According to transition-state theory on r2SCAN+rVV10, WF6 adsorbed on amorphous SiO2 with 4.1 OH per nm² (1.45 nm² cell) (remark: not checked against measurements; one patch of a glass that a learned potential made; the slab has a lower form) has an Arrhenius activation energy Ea,des for desorption of the intact molecule, T = 250 °C of 0.45 eV, a log10 of the prefactor of molecular desorption in s⁻¹ at 250 °C of 15.7, a log10 k_des (k_des in s⁻¹) for desorption of the intact molecule at 150 °C of 10.2, a log10 k_des (k_des in s⁻¹) for desorption of the intact molecule at 250 °C of 11.3, a log10 k_des (k_des in s⁻¹) for desorption of the intact molecule at 350 °C of 12.0 and a log10 k_des (k_des in s⁻¹) for desorption of the intact molecule at 450 °C of 12.4.